{"compound": "RhCrNb6", "space_group": "I4/mmm", "method": "r2SCAN meta-GGA", "interband ε2 (3 eV)": 20, "interband ε2 (5 eV)": 17}